[r2SCAN with HSE06 band edges] CdZn₄Se₅ (I4̄m2, tetragonal), Li_Zn defect, 4e site at (0, 0, 0.39), most favorable growth conditions for the defect: formation energy ΔEf with the Fermi level at the center of the bandgap = 0.06 eV
[r2SCAN with HSE06 band edges] Sr₂Zn₂O₂SeS (P3m1, trigonal), V_S defect, in the growth limit that most favours this defect: formation energy ΔEf with the Fermi level at the center of the bandgap = 1.82 eV
[r2SCAN+rVV10 with HSE06 band edges] BaMg₅Bi₄ (P3̄m1, trigonal), V_Bi defect, 2d position, fractional coordinates 1/3, 2/3, 0.4, growth conditions that best promote this defect: formation energy ΔEf with the Fermi level at the center of the bandgap = 1.66 eV
[r2SCAN with HSE06 band edges] SrGaAlS₄ (P4/nbm, tetragonal), V_Al defect, in the growth limit that most favours this defect (remark: further charges may be stable): formation energy ΔEf with the Fermi level at the center of the bandgap = 2.23 eV
[r2SCAN with HSE06 band edges] orthorhombic Zr₂WO₄(PO₄)₂, Tb_Zr defect, in the growth limit that most favours this defect (remark: further charges may be stable): formation energy ΔEf with the Fermi level at the center of the bandgap = 1.38 eV
[r2SCAN with HSE06 band edges] MgCd2ZnO4 (Imma), Zn vacancy, in the growth that favours it most: formation energy ΔEf with the Fermi level at the center of the bandgap = 2.73 eV
[r2SCAN with HSE06 band edges] K4SnO4 (P-1), O vacancy, site 2i at 0.03 0.8 0.88, in the growth that favours it most (remark: further charges may be stable): formation energy ΔEf with the Fermi level at the center of the bandgap = 0.02 eV
[r2SCAN with HSE06 band edges] delafossite AgAlO2 (R-3m), Cl on O's site, in equilibrium with the phases into which the crystal would decompose: formation energy ΔEf with the Fermi level at the center of the bandgap = 3.72 eV
[r2SCAN+rVV10 with HSE06 band edges] YSc2In3Se6 (C2/m), Mg on Sc's site, in the growth that favours it most: formation energy ΔEf with the Fermi level at the center of the bandgap = -0.20 eV
[r2SCAN with HSE06 band edges] ScAlO₃ perovskite (Pnma, orthorhombic), Sc_Al defect, in the growth limit that most favours this defect: formation energy ΔEf with the Fermi level at the center of the bandgap = 1.32 eV
[r2SCAN with HSE06 band edges] PtIn6Ge2O9 (Fm-3m), Eu on In's site, in the growth that favours it most: formation energy ΔEf with the Fermi level at the center of the bandgap = 1.51 eV
[r2SCAN with HSE06 band edges] γ-BiB₃O₆, Nd_Bi defect, in the growth limit that most favours this defect: formation energy ΔEf with the Fermi level at the center of the bandgap = 0.15 eV
[r2SCAN with HSE06 band edges] titania-B, Tb incorporated on the Ti sublattice, 4i, frac. coords. 0.1 0 0.21, growth conditions minimizing the defect's E_form: formation energy ΔEf with the Fermi level at the center of the bandgap = 1.98 eV
[r2SCAN+rVV10 with HSE06 band edges] Cu₂MgSnTe₄ (I4̄2m, tetragonal), Mg_Sn defect, in the growth limit that most favours this defect (remark: further charges may be stable): formation energy ΔEf with the Fermi level at the center of the bandgap = 1.04 eV
[r2SCAN with HSE06 band edges] GaAl₃N₄ (Cm, monoclinic), Alᵢ defect, in the growth limit that most favours this defect (remark: further charges may be stable): formation energy ΔEf with the Fermi level at the center of the bandgap = 7.11 eV
[r2SCAN+rVV10 with HSE06 band edges] Ge₂TeSe (R3m, rhombohedral), V_Te defect, in the growth limit that most favours this defect: formation energy ΔEf with the Fermi level at the center of the bandgap = 1.08 eV
[r2SCAN+rVV10 with HSE06 band edges] MgCd₃Te₄ (I4̄2m, tetragonal), Co_Mg defect, in the growth limit that most favours this defect: formation energy ΔEf with the Fermi level at the center of the bandgap = 0.45 eV
[r2SCAN with HSE06 band edges] theta-Al₂O₃ (C2/m, monoclinic), Be_Al defect, 4i site at (0.09, 0, 0.3), under the growth conditions most favorable for the defect (remark: further charges may be stable): formation energy ΔEf with the Fermi level at the center of the bandgap = 0.38 eV
[r2SCAN+rVV10 with HSE06 band edges] wurtzite ZnTe (P6₃mc, hexagonal), Co_Zn defect, in the growth limit that most favours this defect: formation energy ΔEf with the Fermi level at the center of the bandgap = 0.41 eV
[r2SCAN with HSE06 band edges] La₃SbO₃ (C2/m, monoclinic), Mg_La defect, 4i site at (0.13, 0, 0.9), under the growth conditions most favorable for the defect (remark: further charges may be stable): formation energy ΔEf with the Fermi level at the center of the bandgap = 0.89 eV
[r2SCAN with HSE06 band edges] BaZn₃Sn₄O₁₂ (Im3̄, cubic), Al_Sn defect, in the growth limit that most favours this defect: formation energy ΔEf with the Fermi level at the center of the bandgap = 1.78 eV
[r2SCAN with HSE06 band edges] Ag₁₀Si₃S₁₁ (P1̄, triclinic), S_Si defect, 2i site at (0.3, 0.51, 0.3), under the growth conditions most favorable for the defect (remark: further charges may be stable): formation energy ΔEf with the Fermi level at the center of the bandgap = 1.93 eV
[r2SCAN with HSE06 band edges] MgZn₃Se₄ (I4̄2m, tetragonal), Zn_Mg defect, in the growth limit that most favours this defect: formation energy ΔEf with the Fermi level at the center of the bandgap = -0.03 eV
[r2SCAN+rVV10 with HSE06 band edges] rhombohedral SbI₃, Sn_Sb defect, equilibrated with the crystal's decomposition phases: formation energy ΔEf with the Fermi level at the center of the bandgap = 0.03 eV
[r2SCAN with HSE06 band edges] Ba2ZrTiO6 (Fm-3m), Ti vacancy, in the growth that favours it most (remark: further charges may be stable): formation energy ΔEf with the Fermi level at the center of the bandgap = 3.85 eV
[r2SCAN+rVV10 with HSE06 band edges] paralaurionite (Pb(OH)Cl), F_O defect, in the growth limit that most favours this defect (remark: further charges may be stable): formation energy ΔEf with the Fermi level at the center of the bandgap = 1.30 eV
[r2SCAN with HSE06 band edges] In2O(PO4) (P-1), F on O's site, site 2i at 0.26 0.99 0.04, in the growth that favours it most: formation energy ΔEf with the Fermi level at the center of the bandgap = -0.64 eV
[r2SCAN+rVV10 with HSE06 band edges] CsTbZnSe₃ (Cmcm, orthorhombic), V_Zn defect, in the growth limit that most favours this defect: formation energy ΔEf with the Fermi level at the center of the bandgap = 0.11 eV
[r2SCAN+rVV10 with HSE06 band edges] C15H10CdO6 (P2/c), C vacancy, site 4g at 0.24 0.37 0.13, in equilibrium with the phases into which the crystal would decompose: formation energy ΔEf with the Fermi level at the center of the bandgap = 0.71 eV
[r2SCAN with HSE06 band edges] Mg2HfO4 (C2/m), N on O's site, site 4i at 0.45 0 0.21, in the growth that favours it most: formation energy ΔEf with the Fermi level at the center of the bandgap = 1.69 eV
[r2SCAN+rVV10 with HSE06 band edges] CuAlSnSe₄ (I4̄, tetragonal), Hᵢ defect, in the growth limit that most favours this defect (remark: further charges may be stable): formation energy ΔEf with the Fermi level at the center of the bandgap = 1.46 eV
[r2SCAN with HSE06 band edges] InGa₇N₈ (Cm, monoclinic), C_N defect, Wyckoff 2a, (x, y, z) = (0.69, 0, 0.0), μi fixed by the compound's decomposition products (remark: further charges may be stable): formation energy ΔEf with the Fermi level at the center of the bandgap = 2.96 eV